Computed values

orthorhombic RbLuZnSe3 [#63] by r2SCAN+rVV10 => net magnetic moment μ 0.00 μB per atom
tetragonal YMn4Ga4Al4 [#139] by r2SCAN (remark: the magnetic order is undecided) => net magnetic moment μ 0.00 μB per atom